Calculated properties

r2SCAN predicts that a Ga atom (with a share of the trapped electrons; neighbours O at 1.92, 1.94 and 2.04 Å; nearest metal In at 2.76 Å; 1.43 Å from the defect) at an O vacancy holding one H (charge -1; as H on metal; the missing O was bonded to 3 In and 1 Ga; nearest metals Ga at 1.4 Å, In at 2.0 Å, In at 2.5 Å, In at 3.6 Å and Ga at 3.9 Å) in amorphous In-Ga-Zn oxide (In:Ga:Zn = 3:1:1) (remark: a learned potential made the glass; metals trap two of the electrons, and in HSE06 such forms are almost never as stable as charge +1) has a change in atomic-sphere s occupancy Δns (same atom, with the defect minus without) of 0.14.
r2SCAN gives a Ga atom (bonded to 5 O; 3.72 Å from the defect) at an O vacancy (charge 0; the missing O was bonded to 3 In; nearest metals In at 1.6 Å, In at 2.0 Å, In at 2.2 Å, Ga at 3.0 Å and Zn at 3.2 Å) in a-InGaZnO (In:Ga:Zn = 4:2:3) (remark: such values missed their lab check; a learned potential made the glass) a gallium-71 quadrupolar coupling C_Q of 17.6 MHz and a quadrupolar asymmetry parameter ηQ of 0.61.